{"formula": "Mn3Sn", "sg": "#223", "case": "in the unit cell of V3Sn", "xc": "PET-OMat-S (machine-learned potential)", "shear modulus (Hill average) [GPa]": 20.68, "Young's modulus (Hill average) [GPa]": 55.60, "elastic constant C11 [GPa]": 158.7, "elastic constant C12 [GPa]": 9.72, "elastic constant C44 [GPa]": 5.28, "Poisson's ratio (Hill average)": 0.344}